Relaxed structures from a DFT study of interstitial C near the interface of amorphous HfO2 on amorphous InGaZn4O7

They can include metastable forms and reference structures, such as a clean host or a free molecule. Learned potentials proposed many of the starting structures, and made any amorphous part.

A periodic cell (CGa11Hf40In11O157Zn44, charge +4), relaxed in r2SCAN:
264
Lattice="11 0 0 0 11 0 0 0 26.5684" pbc="T T T"
O 4.259 8.776 0.338
O 0.152 7.335 0.618
O 2.998 6.552 0.695
In 1.26 2.627 0.827
O 9.556 9.534 0.847
Zn 2.15 8.329 0.897
O 1.671 10.137 0.941
Zn 10.87 10.941 0.871
Zn 7.254 7.185 1.139
O 6.631 9.037 1.06
O 6.124 5.604 1.296
O 5.157 0.186 1.445
O 1.287 4.578 1.435
Zn 3.212 0.224 1.458
Zn 5.784 2.031 1.467
In 7.855 10.616 1.61
O 10.675 1.63 1.933
Zn 4.265 5.619 1.942
O 7.6 1.631 2.214
Zn 10.1 8.072 2.238
Zn 4.993 9.237 2.178
O 2.472 1.771 2.351
O 5.075 3.553 2.483
O 8.825 4.2 2.657
Zn 6.834 4.458 2.714
Ga 9.159 2.425 2.757
O 8.389 7.256 2.782
Zn 1.26 5.12 3.221
O 4.912 7.526 3.304
O 3.241 5.379 3.622
Zn 0.807 1.59 3.663
In 3.526 3.051 3.72
O 0.047 6.514 3.743
O 7.582 10.265 3.731
O 10.493 9.288 3.779
O 4.261 10.207 3.806
In 9.043 5.697 4.156
Zn 7.547 8.351 4.246
Zn 5.889 0.173 4.299
O 1.529 3.399 4.344
C 5.605 7.692 4.345
O 9.806 1.767 4.423
O 2.25 8.242 4.544
Zn 9.416 10.761 4.476
O 7.041 4.853 4.633
Ga 0.392 8.041 4.764
O 4.976 2.002 4.922
Ga 3.212 6.68 4.916
O 1.632 0.34 4.993
Ga 2.92 9.954 5.016
Zn 6.285 3.322 5.455
O 5.015 7.282 5.47
O 8.264 7.142 5.701
Zn 0.946 4.498 5.886
O 9.999 4.863 5.898
Zn 9.539 2.933 6.045
Zn 6.712 5.977 6.286
O 9.088 10.622 6.341
O 6.083 10.889 6.314
O 2.334 5.881 6.376
Ga 1.302 1.252 6.563
O 0.141 7.894 6.585
Zn 4.699 1.282 6.735
O 7.717 2.45 6.744
O 3.448 9.582 6.786
O 0.422 2.823 6.909
O 5.392 4.525 6.902
Ga 7.703 0.554 7.007
Zn 5.372 9.188 6.973
In 9.514 6.557 7.336
O 2.931 1.185 7.45
Zn 10.267 9.543 7.384
Zn 3.73 5.11 7.641
O 0.528 0.053 7.756
Zn 1.758 7.349 7.834
O 7.709 5.467 8.042
O 6.332 8.241 8.309
In 6.644 3.587 8.445
Ga 2.614 10.406 8.4
O 5.278 1.989 8.493
Zn 0.654 3.819 8.676
O 10.894 5.638 8.694
O 7.649 0.24 8.797
O 9.437 8.351 8.756
O 2.609 4.063 8.941
O 3.482 6.773 8.85
O 1.605 8.92 8.963
Zn 3.351 2.272 9.211
Ga 0.308 0.88 9.425
Zn 4.582 8.274 9.461
O 4.209 10.187 9.533
Zn 5.731 0.506 9.653
In 6.761 6.404 9.655
O 10.695 2.542 9.763
In 7.731 9.308 9.807
O 2.092 0.717 9.876
O 5.367 4.848 10.034
In 10.983 8.917 10.345
O 10.128 10.849 10.336
O 7.407 3.097 10.433
Ga 10.348 5.889 10.438
Zn 8.269 1.315 10.455
In 3.317 5.437 10.511
O 6.062 7.987 10.831
O 8.496 6.104 10.863
O 4.123 2.057 11.055
O 0.562 7.078 11.12
O 6.909 10.946 11.12
Zn 5.623 3.316 11.391
O 8.968 8.855 11.506
In 3.335 10.918 11.488
Zn 8.473 4.252 11.637
Zn 10.808 2.588 11.733
O 10.47 4.511 11.678
O 1.584 9.765 11.957
O 2.318 4.54 12.12
O 3.737 6.883 12.083
Zn 2.086 7.925 12.195
Zn 9.46 10.614 12.236
O 9.12 1.576 12.287
Zn 2.79 2.607 12.415
Zn 8.347 7.363 12.546
Ga 5.199 7.927 12.561
O 4.737 9.726 12.594
O 1.038 1.804 12.968
Zn 6.421 10.775 12.961
Zn 0.564 5.437 13.066
O 5.169 4.001 13.178
O 3.706 0.898 13.449
O 6.577 7.027 13.412
O 8.216 4.102 13.558
Zn 3.506 5.084 13.642
Zn 1.074 10.852 13.691
O 6.567 1.615 13.777
O 1.409 7.095 13.805
Ga 8.305 2.269 13.85
O 9.587 6.645 13.872
O 10.226 9.97 13.891
Zn 6.518 5.084 13.964
Zn 10.763 8.119 14.313
O 7.164 9.583 14.309
O 2.98 3.156 14.396
O 10.95 4.257 14.634
Zn 4.104 10.234 14.561
Hf 4.845 2.236 14.697
O 4.527 8.219 14.731
O 2.219 9.712 14.874
Hf 1.14 2.672 14.977
O 9.349 1.531 15.178
Hf 9.307 5.254 15.342
O 3.133 5.742 15.439
Hf 2.591 7.699 15.436
Hf 8.754 10.335 15.367
Hf 6.537 7.845 15.536
O 1.008 0.83 15.596
O 7.286 5.896 15.608
O 4.775 0.647 15.98
O 5.115 3.742 16.051
O 8.506 8.346 16.112
O 8.217 3.764 16.229
O 0.647 8.005 16.16
O 7.537 0.483 16.522
O 10.241 10.038 16.668
O 1.838 3.304 16.804
Hf 1.333 10.269 16.876
O 5.389 6.569 17.015
O 5.904 9.096 17.026
Hf 3.398 4.622 17.125
O 9.858 6.02 17.135
Hf 8.736 2.071 17.201
O 2.915 8.773 17.195
Hf 6.613 4.73 17.371
Hf 10.105 8.033 17.479
Hf 5.853 0.063 17.65
O 1.965 0.696 18.094
O 10.246 3.501 18.102
Hf 4.486 7.932 18.195
O 10.177 1.033 18.288
O 7.249 2.861 18.316
O 2.969 6.231 18.303
Hf 0.935 2.313 18.518
O 4.896 4.279 18.507
O 7.698 5.814 18.732
O 0.334 9.404 18.661
O 8.757 8.662 18.931
O 7.5 0.279 18.989
O 4.718 9.894 18.959
O 5.09 1.51 19.206
O 2.323 3.812 19.221
Hf 9.562 5.125 19.187
O 0.286 6.868 19.352
Hf 9.362 10.598 19.562
O 5.661 7.457 19.851
Hf 4.184 3.245 20.091
Hf 1.873 5.703 20.06
Hf 7.197 2 20.262
Hf 7.669 7.727 20.33
O 8.627 3.663 20.383
Hf 1.058 8.774 20.383
O 0.634 2.013 20.527
Hf 4.335 10.992 20.536
O 2.772 7.601 20.592
O 2.382 10.312 20.585
O 8.978 1.151 20.811
O 10.949 4.694 20.755
O 8.967 6.409 20.964
O 5.904 3.419 21.101
O 10.87 10.357 21.071
O 3.318 1.681 21.195
O 3.603 5.062 21.174
O 8.359 9.536 21.298
O 6.164 0.528 21.411
Hf 10.004 2.757 21.552
Hf 4.686 7.428 21.663
Hf 1.572 0.715 21.844
O 4.685 9.482 21.9
O 10.934 8.011 22.116
O 6.699 8.044 22.22
O 1.422 6.007 22.332
Hf 10.266 5.914 22.434
O 7.883 2.555 22.686
O 5.762 5.921 22.65
Hf 6.537 10.101 22.724
O 10.833 1.214 22.949
Hf 6.555 4.098 22.919
Hf 9.873 9.895 22.861
O 1.832 3.383 23.027
Hf 3.048 4.827 23.146
O 1.592 9.774 23.069
O 10.33 3.965 23.195
O 3.572 7.322 23.368
O 8.306 5.516 23.49
Hf 1.541 7.762 23.497
O 8.26 10.923 23.546
O 4.663 3.545 23.62
O 2.333 1.05 23.81
O 8.805 8.332 23.855
Hf 7.115 7.107 24.113
O 5.688 0.575 24.224
Hf 0.559 2.566 24.436
Hf 7.742 1.535 24.637
O 10.995 6.773 24.568
O 5.841 8.813 24.612
Hf 3.984 2.002 24.817
O 10.752 9.736 24.798
Zn 9.125 4.178 24.861
O 2.555 5.777 24.912
O 7.17 3.613 24.95
O 9.504 2.207 25.108
Hf 1.761 10.522 25.077
O 5.606 6.152 25.27
O 2.196 8.479 25.313
Hf 4.018 7.311 25.496
O 2.401 2.979 25.64
O 10.981 4.172 25.74
Hf 9.82 8.164 25.699
O 3.628 0.18 25.839
O 0.693 1.046 25.964
O 8.163 7.066 25.973
Hf 5.539 10.288 26.029
O 7.311 0.332 26.245
Zn 5.947 4.474 26.238
O 5.162 2.682 26.318
Hf 1.108 5.716 26.342

A periodic cell (CGa11Hf40In11O157Zn44, charge +4), relaxed in r2SCAN:
264
Lattice="11 0 0 0 11 0 0 0 26.5684" pbc="T T T"
O 4.295 8.746 0.307
O 0.154 7.32 0.619
O 3 6.542 0.7
In 1.334 2.576 0.84
O 9.586 9.539 0.841
Zn 2.159 8.323 0.903
Zn 10.933 10.916 0.919
O 6.678 9.027 1.019
Zn 7.276 7.166 1.119
O 1.74 10.137 1.062
O 6.124 5.604 1.294
O 5.162 0.161 1.437
O 1.309 4.543 1.431
Zn 5.763 2.017 1.458
In 7.871 10.624 1.588
Zn 3.244 0.107 1.857
O 10.696 1.632 1.939
Zn 4.261 5.59 1.931
Zn 5.054 9.177 2.119
O 7.602 1.639 2.193
Zn 10.092 8.066 2.231
O 2.481 1.782 2.425
O 5.06 3.553 2.476
O 8.823 4.205 2.649
Ga 9.164 2.43 2.733
Zn 6.829 4.443 2.706
O 8.379 7.256 2.781
Zn 1.247 5.123 3.206
O 4.87 7.583 3.327
O 3.238 5.394 3.623
Zn 0.785 1.63 3.691
O 0.036 6.513 3.741
O 4.135 10.288 3.713
O 7.546 10.27 3.709
In 3.522 3.096 3.754
O 10.461 9.286 3.778
In 9.027 5.698 4.153
Zn 7.537 8.357 4.243
Zn 5.843 0.171 4.258
O 9.783 1.775 4.417
O 1.513 3.432 4.364
C 5.583 7.72 4.361
Zn 9.388 10.769 4.463
O 7.027 4.846 4.626
O 2.223 8.25 4.552
Ga 0.364 8.043 4.763
O 4.961 2.002 4.919
Ga 3.19 6.692 4.921
O 1.581 0.342 5.005
Ga 2.873 9.967 5.018
Zn 6.281 3.314 5.455
O 4.999 7.288 5.479
O 8.241 7.142 5.697
Zn 0.919 4.517 5.897
O 9.973 4.87 5.902
Zn 9.517 2.938 6.042
Zn 6.696 5.971 6.28
O 9.058 10.611 6.326
O 6.057 10.881 6.277
O 2.318 5.89 6.381
Ga 1.272 1.259 6.575
O 0.114 7.894 6.583
Zn 4.677 1.272 6.727
O 7.698 2.444 6.74
O 3.446 9.604 6.768
O 0.395 2.832 6.913
O 5.375 4.524 6.896
Ga 7.675 0.546 6.99
Zn 5.364 9.186 6.973
In 9.491 6.563 7.335
O 2.908 1.187 7.447
Zn 10.243 9.548 7.379
Zn 3.717 5.115 7.64
O 0.495 0.059 7.761
Zn 1.718 7.327 7.853
O 7.695 5.463 8.04
O 6.317 8.238 8.308
In 6.625 3.584 8.443
Ga 2.602 10.406 8.397
O 5.261 1.983 8.481
Zn 0.642 3.825 8.679
O 10.898 5.656 8.687
O 7.623 0.232 8.781
O 9.421 8.354 8.756
O 2.598 4.064 8.94
O 3.465 6.773 8.855
O 1.587 8.923 8.95
Zn 3.338 2.272 9.207
Ga 0.294 0.885 9.43
Zn 4.569 8.271 9.463
O 4.196 10.184 9.526
Zn 5.717 0.506 9.649
In 6.751 6.403 9.655
O 10.686 2.548 9.767
In 7.716 9.308 9.807
O 2.079 0.714 9.873
O 5.358 4.844 10.03
In 10.971 8.925 10.343
O 10.107 10.855 10.335
Zn 8.262 1.311 10.448
O 7.399 3.093 10.427
Ga 10.342 5.895 10.434
In 3.31 5.434 10.512
O 6.053 7.986 10.83
O 8.489 6.104 10.857
O 4.116 2.055 11.048
O 0.554 7.086 11.114
O 6.901 10.949 11.115
Zn 5.618 3.311 11.39
O 8.959 8.857 11.506
In 3.326 10.919 11.486
Zn 8.467 4.25 11.631
Zn 10.801 2.592 11.737
O 10.465 4.516 11.674
O 1.574 9.766 11.952
O 2.312 4.539 12.12
O 3.73 6.883 12.082
Zn 2.079 7.926 12.192
Zn 9.447 10.615 12.237
O 9.113 1.578 12.286
Zn 2.788 2.606 12.414
Zn 8.342 7.362 12.544
Ga 5.191 7.928 12.565
O 4.729 9.727 12.589
O 1.034 1.805 12.966
Zn 6.413 10.777 12.957
Zn 0.558 5.439 13.065
O 5.164 4.002 13.174
O 3.704 0.902 13.445
O 6.574 7.026 13.409
O 8.211 4.103 13.553
Zn 3.502 5.085 13.641
Zn 1.068 10.853 13.689
O 6.562 1.617 13.773
O 1.406 7.096 13.803
Ga 8.301 2.271 13.851
O 9.585 6.644 13.867
O 10.222 9.971 13.889
Zn 6.514 5.083 13.963
Zn 10.759 8.12 14.311
O 7.161 9.584 14.303
O 2.978 3.157 14.395
O 10.947 4.257 14.63
Zn 4.101 10.237 14.56
Hf 4.843 2.238 14.696
O 4.526 8.218 14.725
O 2.216 9.713 14.87
Hf 1.137 2.673 14.975
O 9.348 1.533 15.176
Hf 9.305 5.254 15.339
O 3.131 5.744 15.438
Hf 2.59 7.7 15.433
Hf 8.75 10.335 15.364
Hf 6.535 7.845 15.532
O 1.004 0.831 15.594
O 7.285 5.896 15.606
O 4.771 0.649 15.979
O 5.118 3.745 16.048
O 8.506 8.345 16.106
O 8.218 3.763 16.227
O 0.645 8.01 16.156
O 7.53 0.488 16.51
O 10.234 10.041 16.669
O 1.838 3.305 16.8
Hf 1.331 10.269 16.872
O 5.391 6.572 17.013
O 5.902 9.099 17.02
Hf 3.399 4.623 17.123
O 9.858 6.019 17.132
Hf 8.733 2.068 17.201
O 2.914 8.774 17.192
Hf 6.615 4.733 17.372
Hf 10.105 8.032 17.476
Hf 5.852 0.065 17.645
O 1.969 0.695 18.087
O 10.249 3.5 18.099
Hf 4.486 7.932 18.194
O 10.183 1.034 18.283
O 7.253 2.871 18.317
O 2.971 6.232 18.299
Hf 0.94 2.312 18.513
O 4.899 4.281 18.504
O 7.702 5.825 18.737
O 0.331 9.405 18.66
O 8.755 8.663 18.923
O 7.513 0.29 18.974
O 4.727 9.893 18.958
O 5.093 1.51 19.2
O 2.329 3.812 19.214
Hf 9.57 5.125 19.187
O 0.292 6.868 19.346
Hf 9.368 10.595 19.558
O 5.657 7.447 19.847
Hf 4.188 3.244 20.087
Hf 1.879 5.703 20.058
Hf 7.205 2.001 20.261
Hf 7.67 7.711 20.314
O 8.639 3.665 20.378
Hf 1.068 8.775 20.378
O 0.643 2.013 20.522
Hf 4.345 10.992 20.536
O 2.782 7.6 20.585
O 2.391 10.314 20.575
O 8.988 1.153 20.803
O 10.961 4.695 20.752
O 8.982 6.41 20.96
O 5.911 3.422 21.093
O 10.881 10.358 21.068
O 3.327 1.68 21.196
O 3.604 5.055 21.173
O 8.363 9.537 21.29
O 6.177 0.526 21.4
Hf 10.014 2.758 21.55
Hf 4.69 7.43 21.664
Hf 1.579 0.715 21.84
O 4.7 9.479 21.896
O 10.949 8.02 22.113
O 6.714 8.032 22.199
O 1.429 6.013 22.331
Hf 10.275 5.916 22.436
O 5.765 5.921 22.65
O 7.89 2.557 22.674
Hf 6.564 10.089 22.709
O 10.835 1.208 22.943
Hf 6.556 4.097 22.914
Hf 9.884 9.896 22.858
O 1.816 3.387 23.022
Hf 3.043 4.819 23.144
O 1.643 9.776 23.066
O 10.333 3.964 23.191
O 3.575 7.32 23.374
O 8.312 5.512 23.479
Hf 1.544 7.771 23.503
O 8.276 10.922 23.54
O 4.662 3.54 23.61
O 2.319 1.071 23.803
O 8.817 8.329 23.845
Hf 7.128 7.11 24.106
O 5.718 0.602 24.203
Hf 0.564 2.551 24.445
Hf 7.746 1.531 24.626
O 0 6.766 24.561
O 5.893 8.837 24.575
Hf 4.003 1.983 24.81
O 10.782 9.714 24.773
O 7.178 3.611 24.944
Zn 9.13 4.174 24.853
O 2.558 5.758 24.919
O 9.516 2.203 25.101
Hf 1.806 10.524 25.073
O 5.622 6.157 25.267
O 2.192 8.471 25.331
Hf 4.011 7.282 25.497
O 2.41 2.965 25.636
O 10.982 4.169 25.728
Hf 9.837 8.161 25.69
O 3.663 0.137 25.757
O 0.716 1.014 25.979
O 8.187 7.049 25.959
Hf 5.545 10.286 26.008
O 7.313 0.343 26.235
Zn 5.956 4.473 26.232
O 5.16 2.688 26.312
Hf 1.107 5.694 26.347

A periodic cell (CGa11Hf40In11O157Zn44), relaxed in r2SCAN:
264
Lattice="11 0 0 0 11 0 0 0 26.5684" pbc="T T T"
O 4.295 8.738 0.3
O 0.145 7.304 0.598
O 3 6.532 0.69
O 9.598 9.533 0.809
In 1.36 2.561 0.856
Zn 2.179 8.315 0.917
O 6.696 9.035 0.978
Zn 10.951 10.905 0.953
Zn 7.273 7.162 1.106
O 1.75 10.119 1.102
O 6.124 5.602 1.284
O 5.151 0.151 1.428
O 1.297 4.54 1.42
Zn 5.737 2.017 1.472
In 7.886 10.629 1.568
Zn 3.245 0.087 1.932
O 10.701 1.633 1.934
Zn 4.261 5.567 1.933
Zn 5.083 9.175 2.105
O 7.602 1.646 2.171
Zn 10.097 8.051 2.225
O 2.489 1.78 2.445
O 5.035 3.565 2.472
O 8.821 4.208 2.627
Ga 9.161 2.433 2.729
Zn 6.819 4.433 2.701
O 8.374 7.261 2.761
Zn 1.227 5.125 3.203
O 4.886 7.57 3.274
O 3.216 5.404 3.61
Zn 0.777 1.635 3.707
O 0.02 6.544 3.694
O 10.479 9.309 3.739
O 4.141 10.278 3.714
O 7.544 10.266 3.68
In 3.522 3.105 3.799
In 9.022 5.701 4.142
Zn 7.535 8.358 4.239
Zn 5.856 0.186 4.258
O 1.478 3.447 4.34
C 5.587 7.712 4.319
O 9.775 1.773 4.41
Zn 9.385 10.769 4.446
O 2.225 8.25 4.521
O 7.027 4.854 4.614
Ga 0.364 8.061 4.743
O 4.989 1.991 4.91
Ga 3.18 6.69 4.919
O 1.58 0.332 5.006
Ga 2.878 9.959 5.026
O 4.995 7.286 5.43
Zn 6.303 3.314 5.469
O 8.247 7.151 5.683
Zn 0.931 4.518 5.901
O 9.983 4.879 5.886
Zn 9.53 2.944 6.045
Zn 6.71 5.976 6.287
O 9.036 10.553 6.298
O 6.061 10.862 6.272
O 2.324 5.893 6.384
Ga 1.281 1.253 6.58
O 0.121 7.9 6.561
Zn 4.694 1.277 6.725
O 7.721 2.426 6.732
O 3.445 9.569 6.769
O 0.407 2.835 6.912
O 5.398 4.531 6.902
Ga 7.684 0.526 6.98
Zn 5.371 9.169 6.961
In 9.506 6.569 7.328
O 2.919 1.151 7.448
Zn 10.254 9.547 7.376
Zn 3.725 5.106 7.638
O 0.456 0.084 7.759
Zn 1.707 7.307 7.873
O 7.74 5.448 8.032
O 6.33 8.208 8.287
In 6.662 3.563 8.44
Ga 2.631 10.392 8.409
O 5.279 1.971 8.476
Zn 0.661 3.832 8.672
O 10.942 5.679 8.689
O 7.642 0.221 8.778
O 9.447 8.357 8.762
O 2.614 4.051 8.942
O 3.459 6.766 8.866
O 1.577 8.931 8.94
Zn 3.357 2.263 9.207
Ga 0.305 0.894 9.434
Zn 4.59 8.257 9.441
O 4.214 10.171 9.533
In 6.765 6.38 9.641
Zn 5.733 0.496 9.654
O 10.706 2.562 9.778
In 7.722 9.29 9.798
O 2.089 0.702 9.877
O 5.367 4.832 10.049
Zn 8.282 1.308 10.441
O 7.418 3.087 10.447
Ga 10.362 5.899 10.435
In 10.983 8.936 10.356
O 10.118 10.875 10.356
In 3.321 5.42 10.519
O 6.064 7.974 10.818
O 8.507 6.105 10.866
O 4.128 2.046 11.045
O 0.564 7.091 11.137
O 6.927 10.95 11.13
Zn 5.621 3.299 11.387
O 8.97 8.855 11.508
In 3.353 10.928 11.509
Zn 8.48 4.251 11.636
Zn 10.813 2.596 11.743
O 10.474 4.525 11.69
O 1.593 9.765 11.96
O 2.301 4.548 12.139
O 3.749 6.85 12.13
Zn 2.11 7.927 12.188
Zn 9.419 10.619 12.239
O 9.126 1.589 12.305
Zn 2.791 2.614 12.409
Zn 8.355 7.359 12.54
Ga 5.209 7.927 12.538
O 4.724 9.703 12.593
O 1.042 1.81 12.983
Zn 6.383 10.776 12.962
Zn 0.587 5.448 13.065
O 5.176 3.993 13.188
O 6.583 7.034 13.41
O 3.759 0.923 13.463
O 8.225 4.114 13.572
Zn 3.518 5.101 13.639
Zn 1.065 10.855 13.688
O 6.58 1.612 13.804
O 1.416 7.119 13.808
Ga 8.307 2.278 13.858
O 9.583 6.666 13.894
O 10.218 9.978 13.885
Zn 6.519 5.091 13.958
Zn 10.778 8.134 14.325
O 7.154 9.594 14.319
O 2.981 3.184 14.427
O 10.955 4.278 14.649
Zn 4.095 10.253 14.603
Hf 4.836 2.227 14.687
O 4.532 8.213 14.774
O 2.201 9.733 14.906
Hf 1.151 2.69 14.977
O 9.34 1.544 15.197
Hf 9.305 5.266 15.349
O 3.13 5.756 15.448
Hf 2.597 7.716 15.441
Hf 8.754 10.339 15.369
Hf 6.516 7.853 15.533
O 0.995 0.865 15.62
O 7.277 5.903 15.61
O 4.782 0.685 16.036
O 5.119 3.76 16.058
O 8.487 8.356 16.117
O 8.216 3.778 16.248
O 0.659 7.973 16.18
O 7.551 0.476 16.551
O 10.251 10.026 16.635
O 1.838 3.315 16.822
Hf 1.321 10.285 16.871
O 5.395 6.569 17.038
O 5.902 9.101 17.041
Hf 3.405 4.617 17.106
O 9.84 6.044 17.14
Hf 8.747 2.079 17.219
O 2.909 8.778 17.22
Hf 6.609 4.728 17.373
Hf 10.092 8.06 17.457
Hf 5.861 0.069 17.666
O 1.959 0.698 18.104
O 10.263 3.531 18.081
Hf 4.481 7.932 18.203
O 10.169 1.053 18.306
O 7.252 2.86 18.334
O 2.976 6.218 18.303
Hf 0.925 2.312 18.513
O 4.894 4.276 18.513
O 7.694 5.812 18.744
O 0.31 9.424 18.668
O 8.747 8.678 18.923
O 7.504 0.288 19.018
O 4.73 9.891 18.975
O 5.087 1.507 19.217
O 2.324 3.801 19.239
Hf 9.568 5.123 19.175
O 0.318 6.889 19.363
Hf 9.377 10.616 19.561
O 5.66 7.451 19.854
Hf 4.189 3.241 20.091
Hf 1.883 5.699 20.056
Hf 7.214 2 20.301
Hf 7.674 7.727 20.32
O 8.648 3.659 20.38
Hf 1.063 8.768 20.372
O 0.645 2.014 20.53
Hf 4.34 10.99 20.547
O 2.793 7.604 20.572
O 2.39 10.312 20.571
O 10.962 4.7 20.739
O 8.99 1.135 20.843
O 8.998 6.429 20.936
O 5.905 3.432 21.102
O 10.89 10.358 21.073
O 3.326 1.678 21.212
O 3.601 5.059 21.175
O 8.373 9.526 21.295
O 6.165 0.524 21.42
Hf 10.016 2.755 21.55
Hf 4.686 7.426 21.669
Hf 1.577 0.709 21.845
O 4.691 9.479 21.903
O 10.944 8.031 22.114
O 6.705 8.036 22.202
O 1.427 6.024 22.324
Hf 10.268 5.908 22.426
O 7.856 2.557 22.657
O 5.731 5.922 22.656
Hf 6.541 10.096 22.742
Hf 9.857 9.916 22.847
O 10.832 1.196 22.94
Hf 6.561 4.109 22.937
O 1.801 3.391 23.023
Hf 3.032 4.808 23.142
O 1.687 9.772 23.061
O 10.312 3.968 23.181
O 8.293 5.544 23.427
O 3.562 7.341 23.375
Hf 1.529 7.777 23.505
O 8.258 10.938 23.535
O 4.652 3.536 23.615
O 2.297 1.077 23.809
O 8.789 8.357 23.856
Hf 7.122 7.105 24.1
O 5.7 0.587 24.2
Hf 0.545 2.539 24.454
O 10.981 6.759 24.542
Hf 7.758 1.568 24.627
O 5.88 8.839 24.573
O 10.794 9.692 24.738
Hf 3.998 1.989 24.829
O 7.186 3.639 24.936
Zn 9.136 4.205 24.878
O 2.55 5.759 24.907
O 9.526 2.165 25.082
Hf 1.807 10.52 25.069
O 5.612 6.16 25.262
O 2.174 8.463 25.341
Hf 4.007 7.284 25.491
O 2.385 2.973 25.634
O 3.652 0.122 25.745
O 10.966 4.176 25.72
Hf 9.831 8.159 25.68
O 8.197 7.02 25.944
O 0.727 0.994 25.991
Hf 5.541 10.295 26.012
O 7.306 0.358 26.223
Zn 5.949 4.453 26.239
O 5.122 2.666 26.314
Hf 1.105 5.685 26.344
